Simulation summary

## (100) NbRuO<sub>4</sub> surface in P-42<sub>1</sub>m, 9.6 Å thick film
MACE-MPA-0 (machine-learned potential) results
E<sub>surf</sub>: 0.99 J/m²

## (100) AlGaAsSb surface in Pmm2, 14.6 Å thick film
DFT-r2SCAN results
E<sub>surf</sub>: 0.68 J/m²

## (100) Mo<sub>2</sub>Nb<sub>6</sub>Hf surface in C2/m, 9.8 Å thick film
HISS results
remark: doubtful: it includes the strain energy of another functional's geometry
E<sub>surf</sub>: 3.09 J/m²

## (11-20) Bi<sub>2</sub>Na<sub>5</sub>Cs surface in P3m1, 10.9 Å thick film
DFT-PBEsol results
E<sub>surf</sub>: 0.30 J/m²

## (001) rock-salt TaC surface, 8.9 Å thick film
rev-vdW-DF2 results
remark: doubtful: it includes the strain energy of another functional's geometry
E<sub>surf</sub>: 1.98 J/m²
experimental value: TaC (phase not stated): mean surface energy 1.29 J/m² (1373 K)

## (11-20) Al<sub>2</sub>Ni<sub>3</sub>PdHf<sub>2</sub> surface in P3m1, 6.1 Å thick film
DFT-HSE06 results
remark: doubtful: it includes the strain energy of another functional's geometry
E<sub>surf</sub>: 2.15 J/m²

## (110) Al<sub>3</sub>Pt<sub>2</sub>Ru<sub>2</sub>Ti surface in P4mm, 8.7 Å thick film
DFT-PBEsol results
E<sub>surf</sub>: 1.93 J/m²

## ScHfCoZn in P4mm, (110) surface, 4.5 Å film
DFT-PBEsol results
E<sub>surf</sub>: 1.61 J/m²

## (110) Al<sub>2</sub>VTi surface in P4/mmm, 9.6 Å thick film
SevenNet-l3i5 (machine-learned potential) results
E<sub>surf</sub>: 1.80 J/m²

## (110) LaMg<sub>5</sub>Ba<sub>4</sub> surface in P4/mmm, 11.8 Å thick film
DFT-HSE06 results
remark: doubtful: it includes the strain energy of another functional's geometry
E<sub>surf</sub>: 0.46 J/m²

## (111) L12 Al<sub>3</sub>Tm surface, 7.2 Å thick film
DFT-PBEsol results
E<sub>surf</sub>: 1.42 J/m²

## ScTi2Sb in Cmcm, (110) surface, 7.8 Å film
DFT-r2SCAN results
E<sub>surf</sub>: 1.89 J/m²

## (100) Sr<sub>2</sub>As surface in I4/mmm, 4.8 Å thick film
BEEF-vdW results
remark: doubtful: it includes the strain energy of another functional's geometry
E<sub>surf</sub>: 0.31 J/m²

## HfAuAl in P-62m, (10-10) surface, 17.5 Å film
DFT-HSE06 results
remark: doubtful: it includes the strain energy of another functional's geometry
E<sub>surf</sub>: 2.15 J/m²

## (11-20) In<sub>2</sub>Pt<sub>4</sub>YCa surface in P-6m2, 11.3 Å thick film
PET-OMat-S (machine-learned potential) results
E<sub>surf</sub>: 0.97 J/m²

## (11-20) Cu<sub>4</sub>Pt<sub>3</sub> surface in R3m, 5.3 Å thick film
DFT-PBEsol results
E<sub>surf</sub>: 2.17 J/m²

## (0001) Y<sub>2</sub>Mg<sub>4</sub>Ca<sub>3</sub> surface in P-3m1, 10.2 Å thick film
r²SCAN+SOC results
remark: doubtful: it includes the strain energy of another functional's geometry
E<sub>surf</sub>: 0.54 J/m²

## NaCrF6 in Fm-3m, (001) surface, 4.1 Å film
r²SCAN+rVV10 results
remark: doubtful: the reference from which the result counts may be unsound
E<sub>surf</sub>: 0.09 J/m²

## (11-20) SnZrScC surface in P-6m2, 6.7 Å thick film
DFT-PBEsol results
E<sub>surf</sub>: 1.93 J/m²

## BaZnGa in P63/mmc, (11-20) surface, 8.7 Å film
rev-vdW-DF2 results
remark: doubtful: it includes the strain energy of another functional's geometry
E<sub>surf</sub>: 0.76 J/m²

## (101) GaTi<sub>3</sub>N surface in P4/mbm, 13.5 Å thick film
PET-OMAD-S (machine-learned potential) results
E<sub>surf</sub>: 2.31 J/m²

## TiIrAl2 in I-4m2, (100) surface, 7.8 Å film
DFT-r2SCAN results
E<sub>surf</sub>: 1.91 J/m²

## (001) SnZr<sub>3</sub> surface in Cmcm, 10.3 Å thick film
LDA (VWN) results
remark: doubtful: it includes the strain energy of another functional's geometry
E<sub>surf</sub>: 1.67 J/m²

## (100) AgSbSe<sub>3</sub> surface in C2/m, 20.4 Å thick film
r²SCAN+SOC results
remark: doubtful: it includes the strain energy of another functional's geometry
E<sub>surf</sub>: 0.26 J/m²

## (010) Sc<sub>6</sub>O<sub>5</sub> surface in C2/m, 4.7 Å thick film
DFT-PBEsol results
E<sub>surf</sub>: 1.80 J/m²

## (10-10) Co<sub>2</sub>Ru<sub>3</sub> surface in P-3m1, 6.8 Å thick film
DFT-HSE06 results
remark: doubtful: it includes the strain energy of another functional's geometry
E<sub>surf</sub>: 2.27 J/m²

## (100) Zn<sub>5</sub>SSe<sub>2</sub>Te<sub>2</sub> surface in I-4m2, 8.2 Å thick film
optPBE-vdW results
remark: doubtful: it includes the strain energy of another functional's geometry
E<sub>surf</sub>: 0.40 J/m²

## (110) CoZrMg surface in Cmcm, 12.4 Å thick film
DFT-r2SCAN results
E<sub>surf</sub>: 1.70 J/m²

## Ti2Nb5Mo in I4/mmm, (100) surface, 11.4 Å film
DFT-PBEsol results
E<sub>surf</sub>: 2.25 J/m²

## (001) Rb<sub>2</sub>SbF<sub>5</sub> surface in Cmcm, 6.8 Å thick film
DFT-HSE06 results
E<sub>surf</sub>: 0.20 J/m²

## (010) RbSb surface in P2<sub>1</sub>/c, 14.3 Å thick film
DFT-HSE06 results
remark: doubtful: it includes the strain energy of another functional's geometry
E<sub>surf</sub>: 0.36 J/m²

## (11-20) Si<sub>4</sub>C surface in R-3m, 3.5 Å thick film
DFT-r2SCAN results
E<sub>surf</sub>: 0.82 J/m²